Computed values

LiScSi2O6 (C2/c), P_O (4-fold site), 1 out of 24 by r²SCAN0 => calculated highest occupied to lowest unoccupied eigenvalue gap 3.173 eV, total magnetic moment per cell 1 Bohr magnetons, largest local spin magnetic moment μ_spin 0.393 Bohr magnetons
CuGaTe2 (P3m1), I substituting for Te (next to 3 Cu and 1 Ga), 1 in 18 by HSE06 (remark: doubtful: the average over energy may be far from the value at the Fermi level itself, and can even change the other way) => density of states within about 0.4 eV of the Fermi energy 0.118 states/eV per atom